Simulation summary

HSE06+D3(BJ) gives InSiS3 (P-31m) a bulk modulus B_0 of 42 GPa.
r²SCAN predicts that Br4CsCu2Li (No. 23) has a volume per atom of 32.3 A^3/atom.
r²SCAN gives W2IrRu (Cmmm) an EPC constant λ of 0.616 and an electronic mean free path at T = 300 K of 5.946 nm.
r²SCAN gives AlInSn2 (No. 123) a ΔE_f of 0.20 eV per atom.